DFT results

LAK on r2SCAN geometries predicts that an O atom (bonded to 1 Ga and 2 Zn; 3.99 Å from the defect) at interstitial H (charge +1; as a hydroxyl; nearest metals In at 2.6 Å, In at 2.7 Å, In at 2.7 Å, Zn at 2.8 Å and Ga at 3.2 Å) in amorphous In-Ga-Zn oxide (In:Ga:Zn = 2:1:1) (remark: such values missed their lab check; a learned potential made the glass) has a nuclear quadrupole coupling constant C_Q of ¹⁷O of -4.46 MHz. rev-vdW-DF2//r2SCAN+rVV10 predicts that the etch step *MoO2 + *Cl → MoO2Cl(g) (the Mo is an adatom, and takes Cl from the terrace) on Mo(110) with 5.4 Cl per nm² on its terrace (1.12 nm² cell) (remark: not checked against measurements; the open-shell product is less sure; the product is barely a minimum) has a ΔE_des of the gaseous product of 4.59 eV.